DFT results

SnSe (I4/mmm), Al substituting for Sn, under +0.75% of biaxial strain in the (001) plane, 12.5% Al by rev-vdW-DF2 -> calculated gap between the highest occupied and lowest unoccupied levels 0.000 eV
tetragonal germanium(II) oxide (#129), nanosheet, 5 layers by HSE06@PBE -> calculated direct band gap 2.028 eV
rhombohedral ordered Mg0.5Zn0.5Te (#160), (11-20) surface plane, 6.6 Å film by r2SCAN -> E_surf 0.36 J/m²
face-centered tetragonal indium metal by PBE (remark: doubtful: the cell's symmetry or starting geometry may have kept it from a lower structure) -> unit-cell edge length a 3.451 angstrom, length of lattice vector c 4.553 angstrom, nearest-neighbor distance averaged over all atoms 3.337 angstrom, closest atom–atom distance 3.337 angstrom; vs measured: a = 3.251, c = 4.947 Å (body-centred tetragonal)
RuNiSi4 (P4/mmm), (101) surface, 6.4 Å film by PBEsol -> E_surf 1.30 J/m²
KO3Cl phase II (R3m) by PBE (remark: doubtful: it includes the strain energy of another functional's geometry) -> ΔHf -0.73 eV atom⁻¹; vs measured: KO3Cl (P21/m): formation enthalpy -95.1 kcal/mol, or -0.825 eV/atom (single crystal, 298 K)
Co2AlO4 (Fd-3m) by PBE -> calculated band gap Eg 0.00 eV
hexagonal ordered InGa0.5Al0.5O3 (#187), neutral Al antisite on the In site (Al(In)), 30-atom cell by HSE06 -> calculated widest gap in the density of states around EF 3.439 eV, calculated gap between the highest occupied and lowest unoccupied levels 3.439 eV